Computed values

- U2Ir3Ga (space group Pbcm): r2SCAN volume 17.6 Å³ per atom
- MoPt3P5 (space group Pca2_1): r²SCAN+rVV10 volume 15.6 Å³ per atom
- ScHf3N5 (space group P-1): r²SCAN+rVV10 volume 12.7 Å³ per atom
- ThFe2B2 (space group Cmmm): r2SCAN volume 13.2 Å³ per atom